Calculated properties

When V3Mo2Cr4 [P-3m1] (+3% shear strain between [1-100] and [11-20]) is calculated with PET-OMat-S (machine-learned potential), the elastic strain energy is 2.785 meV atom⁻¹ and the tangential stress is 2.292 GPa. When VTiTaB3 [Imm2] is calculated with PET-OMat-S (machine-learned potential) (remark: without LO-TO splitting), the highest phonon wavenumber at q = 0 (without LO–TO splitting) is 652 cm^-1.